Simulation summary

tetragonal SrAuZn2Sn (I4mm, no. 107), (100) slab, 8.9 Å thin film; HSE06 (remark: doubtful); density of states N(E) averaged over approximately E_F ± 0.2 eV: 0.249 states/eV per atom
tetragonal NpOSe (P4/nmm, no. 129), (100) slab, 5.7 Å thin film; SOGGA (remark: doubtful); density of states N(E) averaged over approximately E_F ± 0.2 eV: 2.250 states/eV per atom; spin polarisation in the vicinity of the Fermi level: 100 %
hexagonal NiSn (P6/mmm, no. 191), (10-11) slab, 5.2 Å thin film; r2SCAN+rVV10; density of states N(E) averaged over approximately E_F ± 0.2 eV: 0.533 states/eV per atom
rhombohedral HfV3C4 (R-3m, no. 166), (11-20) slab, 7.5 Å thin film; HSE12s; density of states N(E) averaged over approximately E_F ± 0.2 eV: 0.315 states/eV per atom
tetragonal Ba2O (P4/nmm, no. 129), (100) slab, 12.6 Å thin film; HSE06; density of states N(E) averaged over approximately E_F ± 0.2 eV: 0.727 states/eV per atom
NiCu2Al2, thin (0001)-oriented layer, ≈10-Å-thick layer, indices in the ordered crystal's lattice basis; WC; density of states N(E) averaged over approximately E_F ± 0.2 eV: 0.611 states/eV per atom
trigonal AlNbCN (P3m1, no. 156), (11-20) slab, 9.7 Å thin film; r2SCAN; density of states N(E) averaged over approximately E_F ± 0.2 eV: 0.298 states/eV per atom
rhombohedral Sc4PtAu2Zn (R-3m, no. 166), (11-20) slab, 11.7 Å thin film; r2SCAN+SOC; density of states N(E) averaged over approximately E_F ± 0.2 eV: 0.683 states/eV per atom
Hf3RuZn2 (P4/mmm), (110) surface, 9.1 Å film; r2SCAN+SOC; density of states N(E) averaged over approximately E_F ± 0.2 eV: 0.718 states/eV per atom
orthorhombic ScCu2Si (Cmcm, no. 63), (001) slab, 6.3 Å thin film; BEEF-vdW; density of states N(E) averaged over approximately E_F ± 0.2 eV: 0.641 states/eV per atom
monoclinic HfZrTiTe6 (Cm, no. 8), free-standing 2D crystal, 1L; HSE06+D3(BJ); density of states N(E) averaged over approximately E_F ± 0.2 eV: 0.153 states/eV per atom
rhombohedral Sc4RhAu2Ag (R-3m, no. 166), (11-20) slab, 11.8 Å thin film; HSE06; density of states N(E) averaged over approximately E_F ± 0.2 eV: 0.590 states/eV per atom